Calculated properties

According to r²SCAN, Mo2CuAl5 (space group P4/mmm, No. 123) has an avg. Im ε_inter for λ from 800 to 2500 nm of 9.6.

At the r²SCAN level, Mg3Ga4Ge2 (space group P-62m, No. 189) shows a volume per atom of 18.6 Å^3/atom.

According to r²SCAN, Ni4GaAl (space group C2/m, No. 12) has an average QTAIM atomic volume of Ni of 12.8 Å^3, an average QTAIM atomic volume of Ga of 11.3 Å^3 and an average QTAIM atomic volume of Al of 5.4 Å^3.

At the r²SCAN level, Fe2NiPd6 (space group Fmmm, No. 69) shows a volume per atom of 14.0 Å^3/atom.

According to r²SCAN, Pd2CuAg5 (space group Pbam, No. 55) has a volume per atom of 15.9 Å^3/atom.

According to r²SCAN, TiCoSi (space group P-62m, No. 189) has an avg. Im ε_inter for λ from 800 to 2500 nm of 21.

At the r²SCAN level, ScAu6In (space group C2/m, No. 12) shows a resistivity × MFP, worst axis of 21.1 ×10⁻¹⁶ Ω m².

At the r²SCAN level, CaScNi10 (space group Pmmm, No. 47) shows a volume per atom of 12.9 Å^3/atom.

According to r²SCAN+rVV10, KNdTe4 (space group P4/nbm, No. 125) has a modulus of rigidity (G) of 19.1 GPa, a modulus of elasticity of 47.2 GPa, a ν of 0.24, a mass density of 5.54 g/cm3, a bulk modulus (K) of 27.3 GPa and a universal anisotropy factor AU of 1.3.

According to r²SCAN shifted to the HSE06 gap, Na2Yb(CO3)2F (space group C2/c, No. 15) has a principal refractive index at 589 nm (axis inclined 14° to c) of 1.52, a real part of the refractive index for E ∥ b at 589 nm of 1.58 and an index of refraction at 17° to the a-axis for a wavelength of 589 nm of 1.59.

According to r²SCAN, Sr2MgPd2 (space group Fdd2, No. 43) has a reflectivity for light of wavelength 450 nm of 39 %, a reflectivity for light of wavelength 550 nm of 60 %, a reflectivity for light of wavelength 633 nm of 66 % and a reflectivity for light of wavelength 650 nm of 66 %.

According to r²SCAN+rVV10, BaLaO2Cl (space group P4mm, No. 99) has a per-atom electron population of the occupied Ba(5p) states of 5.9, a normalized first moment of the occupied Ba 5p projected density of states about the VBM of -10.32 eV, a per-atom electron population of the occupied La(5d) states of 1.3, a normalized first moment of the occupied La 5d projected density of states about the VBM of -1.40 eV, a per-atom electron population of the occupied La(4f) states of 0.2 and a normalized first moment of the occupied La 4f projected density of states about the VBM of -0.60 eV.

At the r²SCAN level, Pt3CuZn2 (space group P4/mmm) shows an unscreened intraband plasma energy of 7.19 eV, a lowest principal unscreened plasma frequency of 7.03 eV, a localized surface plasmon resonance quality factor −ε1/ε2 at 633 nm of 0.26, a solar-weighted absorptance of an optically thick sample of 34 %, a visible light transmittance of a 10 nm film of 26 % and a width of the energy range where the principal components of Re ε differ in sign of 0.00 eV.

At the r²SCAN + SOC level, GaPaS4 (space group I41/amd) shows a spin splitting of the valence band of 0.00 meV, a valence-band spin-splitting coefficient α of 0.00 eV Å, a SOC-induced conduction-band spin splitting of 0.00 meV and a conduction-band spin-splitting coefficient α of 0.00 eV Å.

At the r²SCAN level, the 193Ir Mössbauer spectrum of ScNbIr2Bi2 (space group Pmn21) shows a ⟨δ⟩ relative to Ir metal of 0.32 mm/s.

According to r²SCAN, Y3ScSn2C (space group Immm, No. 71) (remark: metallic, and in good metals electrons carry most of the heat) has a ratio of bulk modulus to shear modulus of 1.51, a longitudinal speed of sound of 5.15 km s⁻¹, a shear wave velocity of 3.05 km s⁻¹, a mean sound velocity vm of 3.38 km s⁻¹, a θ_Debye of 346 K and a minimum lattice thermal conductivity of 0.74 W/m·K.

At the r²SCAN level, LuBiRu2O7 (space group Imma) shows an absolute value of the nuclear quadrupole coupling constant of bismuth of 101 MHz and a highest nuclear quadrupole resonance frequency of bismuth of 15.8 MHz.

At the r²SCAN level, Ni3Sb2 (space group Ibam) shows a mean atoms-in-molecules (AIM) charge on Ni of -0.14 e and a mean atoms-in-molecules (AIM) charge on Sb of 0.20 e.

According to r²SCAN+rVV10, C28H20Cl6N4 (space group P-1, No. 2) has a dNN(C–H) of 1.08 Å, a dNN(C–N) of 1.28 Å, a NN C–C separation of 1.37 Å and a dNN(C–Cl) of 1.77 Å.

According to r²SCAN+rVV10, Ba2MnScS5 (space group Cmc21, No. 36) has a mean atoms-in-molecules (AIM) charge on Ba of 1.48 e, a mean atoms-in-molecules (AIM) charge on Mn of 1.22 e, a mean atoms-in-molecules (AIM) charge on Sc of 1.86 e and a mean atoms-in-molecules (AIM) charge on S of -1.21 e.

At the r²SCAN level, CuMgO2 (space group P21/m, No. 11) shows an enthalpy of formation of -1.80 eV atom⁻¹.

According to r²SCAN+rVV10, MgIn4S7 (space group P-3m1, No. 164) has a hole eff. mass (ab plane) of 3.2 mₑ and a hole effective mass along the c axis of 0.37 mₑ.

At the r²SCAN level, SrPbHgO2Cl2 (space group Cm) shows an effective hole mass along a direction tilted 12° from the normal to the b–c plane of 1.2 mₑ, a hole eff. mass (b direction) of 3.8 mₑ and a hole mass 12° off the c-axis of 3.9 mₑ.

At the r²SCAN level, CePt2Si2 (space group P4/nmm, No. 129) shows an intraband plasma frequency of 3.48 eV, a root-mean-square Fermi velocity of 3.74 ×10⁵ m/s, a ρ·λ of 17.2 ×10⁻¹⁶ Ω m², a smallest intraband plasma frequency of 2.42 eV, a maximum plasma frequency of 3.90 eV and an electrical resistivity times electron mean free path (ρ·λ) for transport along the best axis of 14.4 ×10⁻¹⁶ Ω m².